DFT results

Experiment gives CaTiO3 (Pnma) a formation enthalpy of -1658.5 kJ/mol (298 K). At the r2SCAN meta-GGA level, calcium titanate [Cmcm] shows an enthalpy of formation of -3.44 eV/atom. According to r2SCAN+U+rVV10, KFeH4P4O14 [P-1] has an enthalpy of formation of -2.07 eV/atom. When Y2Zr2O7 (Fm-3m) is measured, the formation enthalpy is -985.18 kcal/mol (298 K). According to r2SCAN meta-GGA, Y2Zr2O7 [Fd-3m] has an enthalpy of formation of -3.78 eV/atom. At the r2SCAN meta-GGA level, ZrFe2Si2 [I4/mmm] shows an enthalpy of formation of -0.56 eV/atom. At the r2SCAN meta-GGA level, CuHg2InS4 [Pmn21] shows an enthalpy of formation of -0.42 eV/atom. At the r2SCAN meta-GGA level, K2Mg(H2P2O7)2·2H2O [P-1] shows an enthalpy of formation of -1.98 eV/atom. According to r2SCAN meta-GGA, KCu3S2 [C2/m] has an enthalpy of formation of -0.57 eV/atom. According to r2SCAN+rVV10, AgInTeS [I212121] has an enthalpy of formation of -0.41 eV/atom.